DFT results

When the point defect H_i in RhSbTe in P213 is calculated with a hydrogen-like model (on r2SCAN+rVV10's band mass) (remark: a hydrogen-like estimate), the distance of the deepest charge transition level from the closer band edge is 0.03 eV and the donor depth below Ec is 0.03 eV. When the (100) surface of LaOS in Cmce is calculated with r²SCAN (remark: may be polar), the specific surface energy is 1.78 J/m^2. When Mg2TeI2 in R-3m is calculated with HSE, the theoretical energy band gap is 2.32 eV. When TiRhAs (210) in Pnma is calculated with the study of adsorption in HSE06+D4 (starting from r2SCAN's structures), the E_ads(H) from HSE06+D4 is -0.83 eV, the adsorption energy E_ads of CO calculated using HSE06 with the D4 dispersion correction is -2.11 eV and the HSE06-D4 adsorption energy of H relative to that of CO is 1.28 eV. We ran r²SCAN on V5Ge (131) in Cmmm and found that its work function is 4.71 eV. When the (100) surface of K2Pb2O3 in I213 (another cut) is calculated with r2SCAN+rVV10, the specific surface energy is 0.70 J/m^2. When La3Ni3Ga in Cmcm is calculated with r²SCAN, the Wulff shape elongation is 1.15, the flatness of the minimum-surface-energy crystal shape is 1.056, the area fraction of the dominant facet family in the Wulff shape is 23 %, the Wulff-averaged surface energy is 0.94 J/m^2, the 5 nm particle formation energy is -0.241 eV/atom and the equilibrium crystal shape (ECS) sphericity Ψ is 0.96. We ran r²SCAN on Li2BaGa3 in Cmcm and found that its crystal density is 4.73 g/cm3, its energy relative to the most stable decomposition products is 43 meV atom⁻¹, its atomization energy per atom is 2.69 eV/atom and its Fermi-level density of states is 0.37 per eV per atom. When Ca3AgV4(PO4)8 in C2/m is calculated with r2SCAN+U, the bulk elastic modulus is 79 GPa. When Y3GaO6 in Ia-3 (no spin) is calculated with r²SCAN, the formation enthalpy is -3.31 eV/atom. When RbCdCl3 in Pnma is calculated with r2SCAN+rVV10, the bulk elastic modulus is 25 GPa. We ran r²SCAN on TiWSi in P-62m and found that its bulk elastic modulus is 209 GPa. When TaFePd6 in P4/mmm is calculated with r²SCAN, the maximum local moment m_max is 3.59 μ_B, the saturation magnetization is 0.00 T, the unsigned degree of spin polarisation at EF is 0.00 % and the energy gain of the FM state over the most stable alternative spin configuration is -43 meV per magnetic atom. We ran r²SCAN on the (113) surface of Li2Mg2Ag5 in P-1 and found that its specific surface energy is 0.88 J/m^2. We ran r²SCAN on Li2MgGeO4 in Pmn21 and found that its magnetization M is 0.00 μ_B/atom. When Zr2Zn3Ga in Fmmm is calculated with r²SCAN, the atomic volume is 17.0 Å³ per atom.